1. HfZrTeSe (Pm, No. 6), 1 + 1 superlattice: HSE formation enthalpy -1.08 eV atom⁻¹
2. AgAuZnGeTe4 (I-4, No. 82), 1 + 1 superlattice: WC (remark: doubtful: it includes the strain energy of another functional's geometry) formation enthalpy 0.00 eV atom⁻¹
3. Nb2Ta2AlGa (P-3m1, No. 164), 2 + 2 superlattice: vdW-DF-cx (remark: doubtful: it includes the strain energy of another functional's geometry) formation enthalpy -0.16 eV atom⁻¹
4. Cd2MgSe2Te (Imm2, No. 44): PET-MAD-S 1.6 (machine-learned potential) formation enthalpy -0.90 eV atom⁻¹
5. InGa3N2As2 (P-4m2, No. 115): HSE (remark: doubtful: it includes the strain energy of another functional's geometry) formation enthalpy -0.13 eV atom⁻¹
6. TiCl2I2 (Cmmm, No. 65): RPA@r2SCAN formation enthalpy -1.28 eV atom⁻¹
7. CoSnPb (P4/mbm), 1 + 1 superlattice: GGA-PBEsol formation enthalpy 0.08 eV atom⁻¹
8. Cu2SiGeAs2S2 (R3m, No. 160), 2 + 2 superlattice: GGA-PBEsol formation enthalpy -0.25 eV atom⁻¹
9. D03 Fe3Ga: HSE (remark: doubtful: it includes the strain energy of another functional's geometry) formation enthalpy 0.03 eV atom⁻¹
10. Nb2Ru3Ge2 (R3m, No. 160): r²SCAN formation enthalpy -0.47 eV atom⁻¹
11. Nb2C (P-3m1, No. 164): rSCAN formation enthalpy -0.64 eV atom⁻¹ [measured: Nb2C (phase not stated): formation enthalpy -194.97 kJ/mol (298 K)]
12. CrMoAs4 (P-3m1), 2 + 2 superlattice: GGA-PBEsol formation enthalpy -0.10 eV atom⁻¹
13. CuIrAl4 (Pmmn, No. 59), 2 + 2 superlattice: GGA-PBEsol formation enthalpy -0.41 eV atom⁻¹
14. Sc3PS2 (Immm, No. 71): PET-OMat-S (machine-learned potential) formation enthalpy -1.80 eV atom⁻¹
15. TaIrP (Pnma, No. 62): GGA-PBEsol formation enthalpy -0.72 eV atom⁻¹
16. HfPdNiAl (F-43m, No. 216): HSE (remark: doubtful: it includes the strain energy of another functional's geometry) formation enthalpy -0.78 eV atom⁻¹